Compound	Symmetry	Method	Weighted hole mobility, the mobility times the density-of-states mass to the power 3/2 [cm²/(V s)]	Hole mobility in the basal plane, where the crystal is tetragonal, trigonal or hexagonal [cm²/(V s)]
AlInCu$_{2}$O$_{4}$	P-3m1, trigonal	PBEsol, with HSE06's band energies	360	17